First-principles data

With HSE06 + Boltzmann transport with a constant relaxation time, we obtain for MnP-type PtSi (r2SCAN structure, axes b < a < c) (remark: the same calculation in r2SCAN missed its lab check on Hall coefficients for a constant mean free path; the lattice has imaginary phonons at 295 K in one or more functionals; the mean Hall coefficient's sign depends on the scattering that is assumed) an ordinary low-field Hall coefficient R_H for B ∥ a at 295 K (negative for electrons) of 2.10 ×10⁻¹⁰ m³/C, an ordinary R_H (B ∥ b, B → 0, 295 K) of -3.90 ×10⁻¹⁰ m³/C, a low-field ordinary Hall coefficient R_H at 295 K for B ∥ c of 2.57 ×10⁻¹⁰ m³/C and a directional mean of the ordinary Hall coefficient for ω_cτ ≪ 1 at 295 K (R_H < 0 for electrons) of 0.255 ×10⁻¹⁰ m³/C. Calculations on wurtzite ZnO with Cd on 25% of the cation sites (stress-free, one quasi-random Zn36Cd12O48 cell, lowest unconstrained path found for polarization reversal in 48 formula units) with HSE06 on r²SCAN+rVV10 geometries (remark: not checked against measurements) yield a barrier height for polarization switching of 49.4 meV per formula unit. Calculations on the La_C defect in β-SiC (charge +3, La relaxed off the site, no free-carrier scattering) with r²SCAN + T-matrix and Boltzmann transport (remark: this method missed its lab check on dopants that give free carriers; the defect's scattering is probably a little low; may not be converged in the phonon mesh) yield a lattice thermal conductivity (LTC) with 1 × 10^17 defects/cm^3 at T = 300 K of 500 W/mK, a phonon thermal conductivity at 300 K and a defect density of 1 × 10¹⁸ cm⁻³ of 465 W/mK, a lattice thermal conductivity (LTC) with 1 × 10^19 defects/cm^3 at T = 300 K of 330 W/mK and a lattice thermal conductivity (LTC) with 1 × 10^20 defects/cm^3 at T = 300 K of 133 W/mK. Calculations on oxygen vacancy near the a-HfO₂/a-SiO₂ interface (2.0 Å into the amorphous HfO2 from interface 1, total charge 0, reaction: among the atoms of the O vacancy + H2, a step that breaks Hf-H, Hf-O, Hf-H, Hf-O, Hf-O and Hf-H and forms Hf-O, Hf-H, Hf-O, Hf-O, Hf-O, Hf-O, Hf-H, Hf-H and O-Si) with RPBE (remark: one path at one site in one model; may include a change elsewhere in the stack; not checked against measurements) yield a ΔE_FS vs. neutral site + H₂(g) of -0.71 eV. Calculations on gaseous AsCl3 (name: arsenic trichloride) with ωB97M-V//ωB97X-D3(BJ) yield a contribution of arsenic 4p atomic orbitals to the molecular orbital holding the excess electron in the relaxed anion of 71 %, a contribution of chlorine 3p atomic orbitals to the molecular orbital holding the excess electron in the relaxed anion of 27 % and an RMS radius of the excess-electron orbital in the relaxed anion of 1.9 angstrom. With B2GP-PLYP-D3(BJ)//ωB97X-D3(BJ), we obtain for the splitting of a free SiHClBrI molecule into neutral SiHClBr and I fragments (remark: not checked against measurements) a BDE at 0 K of 3.08 eV. With LDA, we obtain for SrSnO₃ perovskite ((001) film at 0% biaxial strain, space group Pnma, pseudocubic axes a ≤ b) (remark: the same calculation in PBEsol on the r2SCAN+rVV10 structure missed its lab check) an ε_∞,aa of 4.37, an ε_∞ along b of 4.36 and an electronic (ion-clamped) permittivity along c of 4.38. With r²SCAN-D4//ωB97X-D3(BJ), we obtain for a gas-phase ligand-exchange intermediate (reactants TiCl₄ + AlI₃, products TiCl₃I + AlClI₂) (singlet, with both the old and the new bonds) (remark: not checked against measurements) a ΔH(298 K) relative to separated reactants of -37.0 kJ/mol. With r²SCAN, we obtain for amorphous indium gallium zinc oxide with In:Ga:Zn = 2:3:1 (remark: a learned potential made the glass) an ε_∞ of 3.91 and a density of 5.81 g/cm³. With r²SCAN+rVV10, we obtain for rutile TiO₂ with 2 Ti replaced by B and 1 oxygen vacancy in a supercell of 12 formula units (lowest arrangement found, stress-free, space group P1, the ideal rutile cell's axes a ≤ b) (remark: not checked against measurements; the rutile cell is partly reconstructed; the rutile cell can't hold a distortion that may lower it; the cell is polar, so this may be a frozen ferroelectric's response; undoped rutile TiO2 comes out much too soft; includes local shifts around the defects) a P_ion (formal charges) of 21.8 μC/cm². With HSE, we obtain for interstitial H near the interface of amorphous HfO2 on amorphous InGaZnO4 (5.8 Å into the amorphous InGaZnO4 from interface 1, bonded to 1 O at charge +1, bonded to 1 Ga + 1 In + 1 Zn at charge -1) (remark: one site in one model) a net magnetic moment (spin only) in charge state -1 of 0.00 μ_B, a distance from the H atom to its nearest bonded neighbor, Zn, in the -1 charge state of 1.645 angstrom and a Q(H) from IAO analysis, charge state -1 of -0.34 e. With CCSD(T)//ωB97X-D3(BJ), we obtain for the gas-phase reaction HfCl4 + HOSiH2OSiH2OH → Hf(OSiH2OSiH2OH)Cl3 + HCl (second reactant: a molecular model of a pair of neighbouring silanols; surface modeled: silica) (remark: not checked against measurements; the saddle lies below the separated products; a proton relay through the neighboring OH wasn't searched, and can be far lower; another of the model's groups binds in the highest saddle, which may lie too low; its basis overbinds saddles with such heavy atoms, so the barrier is probably too low) an activation enthalpy at 298 K relative to the separated reactants on the singlet surface of -70.3 kJ/mol. Calculations on gaseous ScCp2H with PBE0-D3(BJ) yield a shortest Sc-C bond length (center to ligand) of 2.450 angstrom, a d_max(Sc-C), center to ligand of 2.459 angstrom, an interatomic distance between the central scandium atom and the hydrogen atom of the ligand of 1.828 angstrom, a q_IAO of the central Sc of 1.23 e and a q(Sc) of the central atom from Bader analysis of 1.80 e. With r²SCAN-D4/SMD//B3LYP-D4, we obtain for the aqueous cleavage of the Si-H bond of Si(SiH3)(PH2)(OH)-H (a cluster model of silicon with phosphorus) by water (3 further explicit waters, in pure water, associative path) (remark: this method missed its lab check) a complexation free energy at 25 °C (reactant complex minus separated reactants) of 8.0 kJ/mol, a G(adduct intermediate) − G(separated reactants) at 25 °C of 71.9 kJ/mol, a ΔG(TS2, Si–H cleavage + H transfer) vs. separated reactants at 25 °C of 76.4 kJ/mol and a free energy of the product complex with respect to the isolated reactants at 25 °C of -69.3 kJ/mol. Calculations on fluorinated monoclinic ZrO2(001), with 7.5 bridging F per nm², after adsorbing 3.7 HF per nm² (1.07 nm² cell) with r²SCAN+rVV10 yield a Q_Bader (mean) of added F bound to 1 Zr of -0.70 e and a d_F-Zr (avg.), added F bound to 1 Zr of 1.931 angstrom. With r²SCAN+rVV10, we obtain for a substrate-free film with 3 layers of cations cut parallel to (001) from a theta-phase Al₂O₃ crystal (C2/m) (indexed on a 11.8 × 2.9 × 5.6 Å cell, bare) (remark: not checked against measurements) an average bond length in cation layer 1 from the surface with the higher vacuum level of 1.778 angstrom, an average bond length in cation layer 2 from the surface with the higher vacuum level of 1.831 angstrom and an average bond length in cation layer 3 from the surface with the higher vacuum level of 1.850 angstrom. With HSE, we obtain for F_i in a-In-Ga-Zn-O (In:Ga:Zn = 1:2:1) (at a site where it rests at charge -1 as a fluoride ion, with F bonded to Ga at 1.81 Å, Fermi level at the conduction band minimum, against ½F2) (remark: a learned potential made the glass; not checked against measurements; one site in one model) a formation energy of the defect in the -1 charge state of -3.32 eV. Calculations on an O atom (bonded to 1 In, 1 Ga and 1 Zn at 1.82 to 2.05 Å) in amorphous In-Ga-Zn oxide (In:Ga:Zn = 3:1:2) (defect-free, quenched sample 5) with r²SCAN with semicore states (remark: such values missed their lab check; a learned potential made the glass) yield a ¹⁷O quadrupole coupling C_Q (eQV_zz/h) of 5.50 MHz. With transition-state theory on RPBE//r²SCAN+rVV10, we obtain for the reaction GeH3* + H* → GeH2* + H2(g) (elimination from an adsorbed fragment; the group's H leaves with the other site's H) at the two atoms of one dimer (Ge-GeH3 and Ge-H) on Ge(001)-(2×1) with all other surface sites capped by H (2.56 nm² cell) (remark: not checked against measurements; a lower path may exist; may be too high, as the path was followed without spin) a log10[k(300 °C)/s⁻¹] of -0.9, a log10[k(400 °C)/s⁻¹] of 1.4 and a log10[k(500 °C)/s⁻¹] of 3.1. With RPBE//rev-vdW-DF2, we obtain for the reaction Ti(Cp)* → Ti(cyclo[CCHCHCHCH])* + H* on Si-terminated TiSi(210) (axes b < c < a) (remark: the barrier may be too low, as DFT didn't follow the whole path) a reaction barrier measured from the adsorbed reactant of 1.11 eV. With HSE, we obtain for OH at the Se site of a free-standing CdI2-type (1T) SnSe₂ monolayer a stable defect charge q (E_F = midgap) of 1 e, a most positive thermodynamically stable charge of 1 e and a lower limit of the stable charge-state range of 0.00 e. Calculations on intralayer interstitial H in free-standing monolayer WSe₂ (2H phase) with rev-vdW-DF2 (remark: such values missed their lab check) yield a (0/+) thermodynamic transition level above the valence band edge of 1.03 eV, a donor ionization energy (0/+) of 0.56 eV, a charge-state transition energy E(+1/0) on the absolute vacuum scale of -4.28 eV, an acceptor ionization energy (−/0) of 1.80 eV, a (−/0) thermodynamic transition level below the conduction band edge of -0.21 eV and a charge-state transition energy E(0/-1) on the absolute vacuum scale of -3.51 eV. Calculations on the acid dissociation [Au(OH)(H₂O)₃]²⁺ ⇌ [Au(OH)₂(H₂O)₂]⁺ + H⁺ in water with ωB97M-V/SMD//B3LYP-D4 with 12 explicit outer waters plus a DLPNO-CCSD(T) correction found without them (remark: the same calculation in ωB97M-V/SMD missed its lab check; the method's mean absolute error on like measurements is 1.9 log units) yield an ionisation constant pKa at 25 °C of -3.1. With PBEsol ΔSCF on r²SCAN+rVV10 geometries, we obtain for an O atom (in C4O4W; bonded to C; one of 2 alike) of reacted W(CO)6 (split into C4O4W (on Al and Ru) and 2 × CO (on Ru)) on clean RuAl(110) surface (coverage 1.00 per nm²) (remark: its lab check passed, but had no case like this; other products may be lower; a charge-transfer final state, so the main line may lie higher) an O 1s BE (vs. E_F, one-point calibration to experiment) of 532.07 eV. Calculations on an isolated pair of neutral He and Ar atoms (lowest electronic state found, relative to the separate atoms) with scalar-relativistic CCSD(T) (remark: the same calculation in r2SCAN missed its lab check on noble gases' repulsion below 80 eV) yield a V(r = 0.05 Å) of 7409.5 eV, a V(r = 0.07 Å) of 4743.0 eV, a V(r = 0.1 Å) of 2836.1 eV, a V(r = 0.125 Å) of 2006.2 eV, a V(r = 0.15 Å) of 1492.7 eV and a V(r = 0.2 Å) of 921.2 eV. With r²SCAN, we obtain for a Zn atom (bonded to 4 O; 2.87 Å from the defect) at an O vacancy (charge +2; the missing O was bonded to 2 In and 1 Zn; nearest metals In at 2.1 Å, Zn at 2.2 Å, In at 2.3 Å, Zn at 2.9 Å and In at 2.9 Å) in amorphous In-Zn oxide (In:Zn = 1:1) (remark: such values missed their lab check; a learned potential made the glass) a ⁶⁷Zn NQCC (C_Q) of 17.3 MHz and an asymmetry parameter of the nuclear quadrupole interaction of 0.11. With RPBE ΔSCF on r²SCAN+rVV10 geometries, we obtain for a surface Mo atom (bonded to 10 Mo, and to 2 F of the adsorbate; level with the adsorbate-free surface's top heavy atom; one of 4 alike) beside reacted SF6 (split into S (on Mo) and 6 × F (on Mo)) on bare Mo(110) slab (coverage 0.89 per nm²) (remark: its lab check passed, but had no case like this; other products may be lower) a Mo 3d5/2 BE (vs. E_F, one-point calibration to experiment) of 227.96 eV and an E_B(Mo 3d5/2) − E_B(substrate Mo 3d5/2) of 0.07 eV. With RPBE//r²SCAN+rVV10, we obtain for the initially bare anatase TiO₂(101) surface at an adsorbed HCl coverage of 1.7 nm⁻² (1.16 nm² cell) a change in vacuum level on surface modification, aligned to the potential in the slab interior of 0.47 eV. With PBEsol on r²SCAN geometries, we obtain for molybdenum interstitial in amorphous MoN (relaxed from the largest voids, mean over sites) (remark: not checked against measurements; a learned potential made the glass) an incorporation energy with respect to bulk Mo of 0.02 eV. Calculations on NbLiO₃ (No. 161) (LiNbO3-type structure, in compression along [10-10], other stresses relaxed) with GGA-PBEsol yield a true compressive stress at 0.8% compression of 1.34 GPa, a true compressive stress at 2% compression of 3.55 GPa, a true compressive stress at 4% compression of 7.45 GPa, a true compressive stress at 6% compression of 11.6 GPa, a true compressive stress at 8% compression of 16.0 GPa and a true compressive stress at 10% compression of 20.6 GPa. With r²SCAN with half a core hole, we obtain for an O atom (neighbours Ga at 1.82 Å (which has 4 O), Zn at 1.93 Å (5 O), In at 2.26 Å (6 O)) in amorphous InGaZnO₄ cooled from the melt at 3 K/ps (defect-free, quenched sample 2, rearranged to a lower form, 1 eV broadening, energy scale calibrated to ZnO's measured peak) (remark: not checked against measurements; a learned potential made the glass) an O K-edge σ_abs at peak 1 of 3 of 1.12 Mb, an O K-edge absorption cross section at the 2nd of 3 peaks of 0.86 Mb and an O K-edge absorption cross section at the 3rd of 3 peaks of 0.44 Mb. With r²SCAN on HSE06 geometries, we obtain for C on O's site next to F on O's site in monoclinic HfO2 (P21/c) (charge 0, spin 1/2, on the O site with 4 Hf at a mean 2.20 Å and the O site with 3 Hf at a mean 2.08 Å, about C1 symmetry, nucleus: O with 4 Hf at 2.15 to 2.29 Å, 2.57 Å from the atom with the most spin) (remark: this charge is never the stable one) an eQV_zz/h at the ¹⁷O nucleus of -0.98 MHz and an integrated spin magnetization in the atom's Voronoi volume of 0.067 electrons.